Simulation summary

At the DFT (r2SCAN) level, Fe32AsSe8S23 (space group Cmm2, No. 35) shows a mean atomic volume of 20.2 Å³/atom.